Computed values

| Compound | System | Method | Remark | Result |
|---|---|---|---|---|
| gas-phase reaction InH2(OiPr) → InH2 + OiPr | - | CCSD(T)//PBE0-D3(BJ) | not checked against measurements | bond dissociation energy at 298 K (as an enthalpy) 343.0 kJ mol⁻¹ |
| the gas-phase reaction TaF(OH)4 → TaF(OH)3 + OH | - | ωB97M-V//PBE0-D3(BJ) | not checked against measurements | bond dissociation energy at 298 K (as an enthalpy) 478.5 kJ mol⁻¹; Gibbs free energy of reaction at 298 K and 1 bar 424 kJ mol⁻¹; Gibbs free energy of reaction at 500 K and 1 bar 385 kJ mol⁻¹; Gibbs free energy of reaction at 700 K and 1 bar 347 kJ mol⁻¹ |
| gas-phase reaction Zr(NMe2)2 → Zr(NMe2) + NMe2 | - | ωB97M-V//PBE0-D3(BJ) | not checked against measurements; spin-contaminated; a ground state's spin is unsure | bond dissociation energy at 298 K (as an enthalpy) 368.1 kJ mol⁻¹; Gibbs free energy of reaction at 298 K and 1 bar 313 kJ mol⁻¹; Gibbs free energy of reaction at 500 K and 1 bar 274 kJ mol⁻¹; Gibbs free energy of reaction at 700 K and 1 bar 236 kJ mol⁻¹ |
| gas-phase reaction Mn(allyl)2 → Mn(allyl) + allyl | - | r2SCAN-D4//PBE0-D3(BJ) | not checked against measurements; a ground state's spin is unsure | bond dissociation energy at 298 K (as an enthalpy) 224.2 kJ mol⁻¹ |
| gas-phase reaction Si(NMe2)3(OEt) → Si(NMe2)2(OEt) + NMe2 | - | ωB97M(2)//PBE0-D3(BJ) | not checked against measurements | bond dissociation energy at 298 K (as an enthalpy) 425.8 kJ mol⁻¹ |
| the gas-phase reaction GeH3(OiPr) → GeH3 + OiPr | - | CCSD(T)//PBE0-D3(BJ) | not checked against measurements | bond dissociation energy at 298 K (as an enthalpy) 374.2 kJ mol⁻¹ |
| the gas-phase reaction ReCp(CO)2(NCMe) → ReCp(CO)2 + MeCN | NCMe: acetonitrile | CCSD(T)//PBE0-D3(BJ) | not checked against measurements | bond dissociation energy at 298 K (as an enthalpy) 170.8 kJ mol⁻¹ |
| gas-phase reaction NbF4(NCO) → NbF4 + NCO | - | CCSD(T)//PBE0-D3(BJ) | not checked against measurements | bond dissociation energy at 298 K (as an enthalpy) 370.0 kJ mol⁻¹ |